Q: What does the Boltzmann equation for a metal (on r²SCAN's electron-phonon coupling, with PBEsol's spin-orbit correction) give for La3Bi2Te [No. 71] (spin-orbit: if heavy)?
A: The r2SCAN electron-phonon resistivity at 300 K, SOC-corrected where applicable is 29.93 uOhm cm, the phonon-limited resistivity at 300 K along the most conductive direction (r2SCAN, with any spin-orbit correction) is 28.73 uOhm cm, the ratio of worst-direction to best-direction resistivity in r2SCAN, after any SOC correction is 1.12, the r2SCAN electron mean free path at 300 K, including any spin-orbit correction is 10.0 nm, the Drude momentum relaxation time of electrons at 300 K in r2SCAN, with any spin-orbit coupling correction included is 16.7 fs and the ρ(300 K) for 8 nm × 8 nm wire (r2SCAN, SOC-corrected where applicable) is 50.1 uOhm cm.

Task: estimate the the Boltzmann equation for a metal (on r²SCAN's electron-phonon coupling, with PBEsol's spin-orbit correction) result for In2AsTe [No. 166] (spin-orbit: if heavy).
Answer: r2SCAN electron-phonon resistivity at 300 K, SOC-corrected where applicable 12.26 uOhm cm, phonon-limited resistivity at 300 K along the most conductive direction (r2SCAN, with any spin-orbit correction) 11.66 uOhm cm, ratio of worst-direction to best-direction resistivity in r2SCAN, after any SOC correction 1.17, r2SCAN electron mean free path at 300 K, including any spin-orbit correction 16.0 nm, Drude momentum relaxation time of electrons at 300 K in r2SCAN, with any spin-orbit coupling correction included 11.8 fs and ρ(300 K) for 8 nm × 8 nm wire (r2SCAN, SOC-corrected where applicable) 35.2 uOhm cm

Task: estimate the phonons alone in r²SCAN, at 300 K result for Sc3B3N [No. 63] (spin-orbit: if heavy).
Answer: r2SCAN electron-phonon resistivity at 300 K, SOC-corrected where applicable 24.10 uOhm cm and r2SCAN electron mean free path at 300 K, including any spin-orbit correction 8.1 nm

Q: What does the Boltzmann equation for a metal (on r²SCAN's electron-phonon coupling, with PBEsol's spin-orbit correction) give for ScHfPd6 [Fm-3m] (spin-orbit: if heavy)?
A: The r2SCAN electron-phonon resistivity at 300 K, SOC-corrected where applicable is 6.44 uOhm cm, the phonon-limited resistivity at 300 K along the most conductive direction (r2SCAN, with any spin-orbit correction) is 6.44 uOhm cm, the ratio of worst-direction to best-direction resistivity in r2SCAN, after any SOC correction is 1.00, the r2SCAN electron mean free path at 300 K, including any spin-orbit correction is 40.6 nm, the Drude scattering time τ at 300 K is 50.6 fs and the ρ(300 K) for 8 nm × 8 nm wire (r2SCAN, SOC-corrected where applicable) is 19.0 uOhm cm.

Q: What does phonons alone in r²SCAN, at 300 K give for Rb3O [No. 12] (spin-orbit: if heavy) (remark: relaxed again to a volume 9% larger than its try's)?
A: The r2SCAN electron-phonon resistivity at 300 K, SOC-corrected where applicable is 28.20 uOhm cm and the r2SCAN electron mean free path at 300 K, including any spin-orbit correction is 19.9 nm.

Task: estimate the the Boltzmann equation for a metal (on r²SCAN's electron-phonon coupling, with PBEsol's spin-orbit correction) result for LaInBiSb [No. 12] (spin-orbit: if heavy).
Answer: r2SCAN electron-phonon resistivity at 300 K, SOC-corrected where applicable 55.01 uOhm cm, electron-phonon resistivity at 300 K along the direction of highest conductivity 35.73 uOhm cm, resistivity anisotropy ρ_max/ρ_min 21.38, r2SCAN electron mean free path at 300 K, including any spin-orbit correction 7.0 nm, Drude momentum relaxation time of electrons at 300 K in r2SCAN, with any spin-orbit coupling correction included 9.2 fs and ρ(300 K) for 8 nm × 8 nm wire (r2SCAN, SOC-corrected where applicable) 71.5 uOhm cm

Task: estimate the phonons alone in r²SCAN, at 300 K result for YVB4 [No. 191] (spin-orbit: if heavy).
Answer: r2SCAN electron-phonon resistivity at 300 K, SOC-corrected where applicable 11.43 uOhm cm and r2SCAN electron mean free path at 300 K, including any spin-orbit correction 16.6 nm

Task: estimate the phonons alone in r²SCAN, at 300 K result for Sc2BSe [No. 194] (spin-orbit: if heavy).
Answer: r2SCAN electron-phonon resistivity at 300 K, SOC-corrected where applicable 59.02 uOhm cm and r2SCAN electron mean free path at 300 K, including any spin-orbit correction 4.9 nm

Task: estimate the the Boltzmann equation for a metal (on r²SCAN's electron-phonon coupling, with PBEsol's spin-orbit correction) result for Mg3Ta3Au4 [P4/mmm] (spin-orbit: if heavy).
Answer: r2SCAN electron-phonon resistivity at 300 K, SOC-corrected where applicable 26.62 uOhm cm, electron-phonon resistivity at 300 K along the direction of highest conductivity 19.84 uOhm cm, resistivity anisotropy ρ_max/ρ_min 4.23, r2SCAN electron mean free path at 300 K, including any spin-orbit correction 6.0 nm, Drude momentum relaxation time of electrons at 300 K in r2SCAN, with any spin-orbit coupling correction included 7.9 fs and ρ(300 K) for 8 nm × 8 nm wire (r2SCAN, SOC-corrected where applicable) 29.2 uOhm cm

Q: What does the Boltzmann equation for a metal (on r²SCAN's electron-phonon coupling, with PBEsol's spin-orbit correction) give for LuScSbTe [No. 51] (spin-orbit: if heavy)?
A: The r2SCAN electron-phonon resistivity at 300 K, SOC-corrected where applicable is 26.35 uOhm cm, the phonon-limited resistivity at 300 K along the most conductive direction (r2SCAN, with any spin-orbit correction) is 18.99 uOhm cm, the ratio of worst-direction to best-direction resistivity in r2SCAN, after any SOC correction is 1.88, the r2SCAN electron mean free path at 300 K, including any spin-orbit correction is 9.8 nm, the Drude momentum relaxation time of electrons at 300 K in r2SCAN, with any spin-orbit coupling correction included is 18.7 fs and the ρ(300 K) for 8 nm × 8 nm wire (r2SCAN, SOC-corrected where applicable) is 34.5 uOhm cm.

Q: What does phonons alone in r²SCAN, at 300 K give for Co2GaAs [No. 25] (spin-orbit: if heavy)?
A: The r2SCAN electron-phonon resistivity at 300 K, SOC-corrected where applicable is 8.96 uOhm cm and the r2SCAN electron mean free path at 300 K, including any spin-orbit correction is 13.1 nm.

Task: estimate the phonons alone in r²SCAN, at 300 K result for Pd2Ag3Zn [No. 123] (spin-orbit: if heavy).
Answer: r2SCAN electron-phonon resistivity at 300 K, SOC-corrected where applicable 2.58 uOhm cm and r2SCAN electron mean free path at 300 K, including any spin-orbit correction 46.2 nm

Q: What does the Boltzmann equation for a metal (on r²SCAN's electron-phonon coupling, with PBEsol's spin-orbit correction) give for Mg4PtCu [No. 97] (spin-orbit: if heavy)?
A: The r2SCAN electron-phonon resistivity at 300 K, SOC-corrected where applicable is 8.41 uOhm cm, the phonon-limited resistivity at 300 K along the most conductive direction (r2SCAN, with any spin-orbit correction) is 7.17 uOhm cm, the ratio of worst-direction to best-direction resistivity in r2SCAN, after any SOC correction is 1.80, the r2SCAN electron mean free path at 300 K, including any spin-orbit correction is 15.9 nm, the Drude scattering time τ at 300 K is 16.1 fs and the ρ(300 K) for 8 nm × 8 nm wire (r2SCAN, SOC-corrected where applicable) is 20.7 uOhm cm.

Q: What does phonons alone in r²SCAN, at 300 K give for Pd6Zn5 [No. 139] (spin-orbit: if heavy)?
A: The r2SCAN electron-phonon resistivity at 300 K, SOC-corrected where applicable is 4.20 uOhm cm and the r2SCAN electron mean free path at 300 K, including any spin-orbit correction is 31.2 nm.

Task: estimate the the Boltzmann equation for a metal (on r²SCAN's electron-phonon coupling, with PBEsol's spin-orbit correction) result for PtCuBe2 [No. 225] (spin-orbit: if heavy).
Answer: r2SCAN electron-phonon resistivity at 300 K, SOC-corrected where applicable 8.64 uOhm cm, phonon-limited resistivity at 300 K along the most conductive direction (r2SCAN, with any spin-orbit correction) 8.64 uOhm cm, ratio of worst-direction to best-direction resistivity in r2SCAN, after any SOC correction 1.00, r2SCAN electron mean free path at 300 K, including any spin-orbit correction 9.1 nm, Drude scattering time τ at 300 K 7.8 fs and ρ(300 K) for 8 nm × 8 nm wire (r2SCAN, SOC-corrected where applicable) 18.6 uOhm cm

Q: What does phonons alone in r²SCAN, at 300 K give for Ti3CN [C2/m] (spin-orbit: if heavy)?
A: The r2SCAN electron-phonon resistivity at 300 K, SOC-corrected where applicable is 31.48 uOhm cm and the r2SCAN electron mean free path at 300 K, including any spin-orbit correction is 8.2 nm.

Q: What does phonons alone in r²SCAN, at 300 K give for ScZrN2 [No. 166] (spin-orbit: if heavy)?
A: The r2SCAN electron-phonon resistivity at 300 K, SOC-corrected where applicable is 13.28 uOhm cm and the r2SCAN electron mean free path at 300 K, including any spin-orbit correction is 8.1 nm.

Task: estimate the phonons alone in r²SCAN, at 300 K result for Sc2CuN [No. 129] (spin-orbit: if heavy).
Answer: r2SCAN electron-phonon resistivity at 300 K, SOC-corrected where applicable 21.65 uOhm cm and r2SCAN electron mean free path at 300 K, including any spin-orbit correction 10.4 nm

Task: estimate the phonons alone in r²SCAN, at 300 K result for Na4Cl [R-3m] (spin-orbit: if heavy).
Answer: r2SCAN electron-phonon resistivity at 300 K, SOC-corrected where applicable 10.87 uOhm cm and r2SCAN electron mean free path at 300 K, including any spin-orbit correction 20.7 nm

Q: What does phonons alone in r²SCAN, at 300 K give for Ca4ScN3 [No. 166] (spin-orbit: if heavy)?
A: The r2SCAN electron-phonon resistivity at 300 K, SOC-corrected where applicable is 7.61 uOhm cm and the r2SCAN electron mean free path at 300 K, including any spin-orbit correction is 50.9 nm.

Q: What does phonons alone in r²SCAN, at 300 K give for Pd2Ag2Zn [No. 139] (spin-orbit: if heavy)?
A: The r2SCAN electron-phonon resistivity at 300 K, SOC-corrected where applicable is 2.70 uOhm cm and the r2SCAN electron mean free path at 300 K, including any spin-orbit correction is 45.3 nm.

Q: What does the Boltzmann equation for a metal (on r²SCAN's electron-phonon coupling, with PBEsol's spin-orbit correction) give for Ta4C3 [No. 194] (spin-orbit: if heavy)?
A: The r2SCAN electron-phonon resistivity at 300 K, SOC-corrected where applicable is 32.83 uOhm cm, the phonon-limited resistivity at 300 K along the most conductive direction (r2SCAN, with any spin-orbit correction) is 26.24 uOhm cm, the ratio of worst-direction to best-direction resistivity in r2SCAN, after any SOC correction is 2.51, the r2SCAN electron mean free path at 300 K, including any spin-orbit correction is 8.7 nm, the Drude momentum relaxation time of electrons at 300 K in r2SCAN, with any spin-orbit coupling correction included is 16.2 fs and the ρ(300 K) for 8 nm × 8 nm wire (r2SCAN, SOC-corrected where applicable) is 48.7 uOhm cm.

Q: What does phonons alone in r²SCAN, at 300 K give for L12 Ni3Ge (spin-orbit: if heavy)?
A: The r2SCAN electron-phonon resistivity at 300 K, SOC-corrected where applicable is 37.27 uOhm cm and the r2SCAN electron mean free path at 300 K, including any spin-orbit correction is 10.4 nm.

Q: What does phonons alone in r²SCAN, at 300 K give for Sc4SiSe3 [No. 139] (spin-orbit: if heavy)?
A: The r2SCAN electron-phonon resistivity at 300 K, SOC-corrected where applicable is 22.72 uOhm cm and the r2SCAN electron mean free path at 300 K, including any spin-orbit correction is 7.7 nm.

Q: What does the Boltzmann equation for a metal (on r²SCAN's electron-phonon coupling, with PBEsol's spin-orbit correction) give for CsAu3In6 [No. 166] (spin-orbit: if heavy)?
A: The r2SCAN electron-phonon resistivity at 300 K, SOC-corrected where applicable is 23.93 uOhm cm, the electron-phonon resistivity at 300 K along the direction of highest conductivity is 16.38 uOhm cm, the resistivity anisotropy ρ_max/ρ_min is 18.96, the r2SCAN electron mean free path at 300 K, including any spin-orbit correction is 10.1 nm, the Drude momentum relaxation time of electrons at 300 K in r2SCAN, with any spin-orbit coupling correction included is 12.0 fs and the ρ(300 K) for 8 nm × 8 nm wire (r2SCAN, SOC-corrected where applicable) is 30.2 uOhm cm.

Task: estimate the the Boltzmann equation for a metal (on r²SCAN's electron-phonon coupling, with PBEsol's spin-orbit correction) result for Ac2MgCd3Al4 [No. 115] (spin-orbit: if heavy).
Answer: r2SCAN electron-phonon resistivity at 300 K, SOC-corrected where applicable 16.05 uOhm cm, phonon-limited resistivity at 300 K along the most conductive direction (r2SCAN, with any spin-orbit correction) 14.01 uOhm cm, ratio of worst-direction to best-direction resistivity in r2SCAN, after any SOC correction 1.62, r2SCAN electron mean free path at 300 K, including any spin-orbit correction 15.6 nm, Drude momentum relaxation time of electrons at 300 K in r2SCAN, with any spin-orbit coupling correction included 18.0 fs and ρ(300 K) for 8 nm × 8 nm wire (r2SCAN, SOC-corrected where applicable) 41.2 uOhm cm

Q: What does the Boltzmann equation for a metal (on r²SCAN's electron-phonon coupling, with PBEsol's spin-orbit correction) give for Pt2MoO4 [No. 166] (spin-orbit: if heavy)?
A: The r2SCAN electron-phonon resistivity at 300 K, SOC-corrected where applicable is 9.59 uOhm cm, the phonon-limited resistivity at 300 K along the most conductive direction (r2SCAN, with any spin-orbit correction) is 6.40 uOhm cm, the ratio of worst-direction to best-direction resistivity in r2SCAN, after any SOC correction is 402.97, the r2SCAN electron mean free path at 300 K, including any spin-orbit correction is 28.8 nm, the Drude scattering time τ at 300 K is 37.0 fs and the ρ(300 K) for 8 nm × 8 nm wire (r2SCAN, SOC-corrected where applicable) is 12.2 uOhm cm.

Q: What does the Boltzmann equation for a metal (on r²SCAN's electron-phonon coupling, with PBEsol's spin-orbit correction) give for Sc2BiSb [R-3m] (spin-orbit: if heavy)?
A: The r2SCAN electron-phonon resistivity at 300 K, SOC-corrected where applicable is 21.94 uOhm cm, the phonon-limited resistivity at 300 K along the most conductive direction (r2SCAN, with any spin-orbit correction) is 21.91 uOhm cm, the ratio of worst-direction to best-direction resistivity in r2SCAN, after any SOC correction is 1.00, the r2SCAN electron mean free path at 300 K, including any spin-orbit correction is 23.2 nm, the Drude momentum relaxation time of electrons at 300 K in r2SCAN, with any spin-orbit coupling correction included is 36.8 fs and the ρ(300 K) for 8 nm × 8 nm wire (r2SCAN, SOC-corrected where applicable) is 82.9 uOhm cm.

Q: What does phonons alone in r²SCAN, at 300 K give for LiRu9Pd2 [P-6m2] (spin-orbit: if heavy)?
A: The r2SCAN electron-phonon resistivity at 300 K, SOC-corrected where applicable is 13.23 uOhm cm and the r2SCAN electron mean free path at 300 K, including any spin-orbit correction is 6.3 nm.

Task: estimate the phonons alone in r²SCAN, at 300 K result for YZr2B6 [No. 191] (spin-orbit: if heavy).
Answer: r2SCAN electron-phonon resistivity at 300 K, SOC-corrected where applicable 9.86 uOhm cm and r2SCAN electron mean free path at 300 K, including any spin-orbit correction 21.8 nm

Q: What does phonons alone in r²SCAN, at 300 K give for CrB3 [No. 166] (spin-orbit: if heavy)?
A: The r2SCAN electron-phonon resistivity at 300 K, SOC-corrected where applicable is 11.33 uOhm cm and the r2SCAN electron mean free path at 300 K, including any spin-orbit correction is 10.7 nm.

Task: estimate the phonons alone in r²SCAN, at 300 K result for Zr3B3N [No. 166] (spin-orbit: if heavy).
Answer: r2SCAN electron-phonon resistivity at 300 K, SOC-corrected where applicable 25.00 uOhm cm and r2SCAN electron mean free path at 300 K, including any spin-orbit correction 10.8 nm